Pd3S4 (space group Fd-3m, no. 227) | r²SCAN | shear modulus: 28.5 GPa | Young's modulus: 78.9 GPa | Poisson ratio: 0.38 | density: 5.87 g/cm³ | hydrostatic bulk modulus: 114 GPa | universal anisotropy index: 0.00
ZrFePt6 (space group P4/mmm, no. 123) | r²SCAN | shear modulus: 97.3 GPa | Young's modulus: 258 GPa | Poisson ratio: 0.32 | density: 17.7 g/cm³ | hydrostatic bulk modulus: 244 GPa | universal anisotropy index: 0.43
YCo(CN)6 (space group P63/mmc) | r²SCAN | shear modulus: 15.7 GPa | Young's modulus: 43.0 GPa | Poisson ratio: 0.37 | density: 1.63 g/cm³ | hydrostatic bulk modulus: 54.3 GPa | universal anisotropy index: 4.8
C24H32CdN4O14S2 (space group P-1, no. 2) | r²SCAN+rVV10 | shear modulus: 6.8 GPa | Young's modulus: 18.1 GPa | Poisson ratio: 0.34 | density: 1.76 g/cm³ | hydrostatic bulk modulus: 13.6 GPa | universal anisotropy index: 11